When Cd3HgS2Se2 [R3m] (under biaxial strain of +3% in the (10-10) plane, other dimensions fixed) is calculated with HSE06, the calculated direct band gap is 0.938 eV, the E_strained − E_unstrained is 17.76 meV atom⁻¹ and the average in-plane stress (σ_xx + σ_yy)/2 (tensile > 0) is 3.257 GPa. We ran optPBE-vdW on Ag2InAlTe2Se2 [P1] and found that its calculated direct band gap is 0.417 eV. We ran HISS+SOC on Na2Li2Cd2Se3S [C2] and found that its calculated direct band gap is 2.300 eV. Experiment gives unstrained GaAs (F-43m) a band gap of 1.42 eV (298 K, direct). We ran HISS on wurtzite GaAs (strained +6.75% in shear between [0001] and [11-20]) and found that its calculated direct band gap is 1.624 eV, its E_strained − E_unstrained is 13.77 meV atom⁻¹ and its σ_shear is 2.901 GPa.